DFT results

wurtzite zinc monoxide (P6₃mc, no. 186), zinc-site arsenic, charge +2, spin 1/2, about C3v symmetry, nucleus: Zn with 4 O at 1.96 to 1.99 Å, 5.63 Å from the atom with the most spin, mean of 3 alike by PBEsol on HSE06 geometries (remark: this charge is never the stable one; the sign means little, as η is near 1) -> quadrupole coupling constant of ⁶⁷Zn -4.08 MHz